{"compound": "B2 CuTi", "space_group": "Pm-3m", "expt.": "CuTi (amorphous): Poisson's ratio 0.36 (293 K)", "method": "PBEsol", "elastic constant C12 [GPa]": 128.1, "elastic constant C44 [GPa]": 69.95, "largest spin moment on one atom [μB]": 0.580, "Poisson's ratio (Hill average)": 0.363, "longitudinal speed of sound in a polycrystal [km/s]": 5.498, "transverse speed of sound in a polycrystal [km/s]": 2.551}
{"compound": "rhombohedral MgLa2CrO6", "space_group": "R-3, no. 148", "system": "ε_biax = +1.6% in the (0001) plane", "method": "MS1", "reflectance at 589 nm [%]": 14.89, "refractive index at 589 nm": 2.217, "extinction coefficient at 589 nm": 0.268, "refractive index at 193 nm": 2.246, "extinction coefficient at 193 nm": 1.125}
{"compound": "cubic Ba2RuHgO6", "space_group": "Fm-3m, no. 225", "method": "BEEF-vdW", "density of states within about 0.2 eV of the Fermi level [states/eV per atom]": 0.583, "spin polarisation near the Fermi level [%]": 99.97, "largest spin moment on one atom [μB]": 1.310}
{"compound": "RnF3", "space_group": "P21/c", "method": "HSE06+D3", "density [g/cm³]": 5.688, "mean distance to the nearest neighbour [Å]": 2.036, "lattice constant a [Å]": 6.814, "lattice constant b [Å]": 7.453, "lattice constant c [Å]": 6.426, "β of the conventional cell [°]": 93.10}